First-principles data

Compound; Symmetry; Method; Phonon thermal conductivity at room temperature (Slack model) [W/m·K]
BeCN2; P21/c, monoclinic; Slack's formula on r2SCAN's elastic constants; 15.7
BiHfTaO6; Pna21; Slack's formula on r2SCAN's elastic constants; 4.8